Calculated properties

formula  space group  system  theory  remark  work function [eV]
IrLaPRhSn (100)  P4/nmm, no. 129  4.1 Å film  HSE12  -  4.05
Ag7Cu2  C2/m  (100) surface, 17.3 Å film  r2SCAN+SOC  -  4.17
Cu8Pd (100)  I4/mmm, no. 139  15.3 Å film  PBEsol  -  4.53
La4AgAl  P4/mmm  (110) surface, 10.9 Å film  r2SCAN  -  3.05
CoCuPt (110)  I4mm, no. 107  11.3 Å film  HSE06  -  4.78
CuNi2Sb  -  (110)-cut slab, about 10 Å thick, with Zn for the outermost Cu  r2SCAN  -  4.56
CoZr4 (010)  Ibam, no. 72  18.9 Å film  PBEsol  -  3.55
BaCuGeSr  -  (11-20)-cut slab, about 9 Å thick (on the ordered crystal's own axes)  PBEsol  -  2.68
Hf2Se6Ti  -  Sb dopant on a Ti site in a sheet, 1 in 4  LDA  -  5.95
TiMo2NbC4  C2/m  (010) surface, 6.1 Å film  r2SCAN  -  4.04
Ti3Ir2NiIn2Al  -  (010) film, about 13 Å thick (on the ordered crystal's own axes), with Mg for the outermost In  LDA  -  3.75
Hf2ZnC  Cmcm  (001) surface, 6.7 Å film  r2SCAN  -  4.02
SbSe4Ti  -  ultrathin sheet  HISS  -  5.73
Mo2Ti3Zn  -  (101)-cut slab, about 9 Å thick ({310} on the underlying cubic axes), with V for the outermost Ti  r2SCAN  -  3.63
Bi2Sc6Zn (10-10)  P-62m, no. 189  20.2 Å film  HSE06  -  3.34
AsNiTi2 (100)  P2_1/m, no. 11  9.3 Å film  PBEsol  -  4.20
Sc4PdNi3  R-3m  (10-10) surface, 6.5 Å film  LDA  -  2.93
Co3FeGa2 (110)  P4/mmm, no. 123  8.0 Å film  HSE06  doubtful  4.69
Hf3N4Sc2 (10-11)  P-3m1, no. 164  10.8 Å film  BEEF-vdW  -  3.63
Sc2ZrN3  Immm  (001) surface, 9.5 Å film  HSE06  -  2.18
Fe3Pd2Rh (100)  Cmmm, no. 65  7.5 Å film  r2SCAN  -  4.53
Sc2PtPdGa4  Amm2  (010) surface, 8.4 Å film  HSE06  -  4.32
Pd3Sc2Y (101)  P4/mmm, no. 123  9.4 Å film  HSE06  -  3.38
Ga2Ge4Ir4Sr  -  (001)-cut slab, about 9 Å thick (on the ordered crystal's own axes), with Sn for the outermost Ge  PBEsol  -  4.64
cubic BiRb3 (110)  Fm-3m, no. 225  15.8 Å film  PBEsol  doubtful  2.52
Li  -  (0001) film, about 15 Å thick  HSE06  -  3.23
La2InGe  Amm2  (110) surface, 9.4 Å film  LDA  -  3.49
Cu3In  P63/mmc  (0001) surface, 4.3 Å film  HSE06  doubtful  4.34
SrLa5Ag6  Cmmm  (010) surface, 8.0 Å film  WC  -  2.39
C5Hf4V (110)  I4/mmm, no. 139  9.1 Å film  r2SCAN+SOC  -  3.78
Co3Zn  R-3m  (11-20) surface, 5.0 Å film  PBEsol  -  4.45
Mg5Rh4Pt  P4/mmm  (110) surface, 6.6 Å film  r2SCAN  -  4.40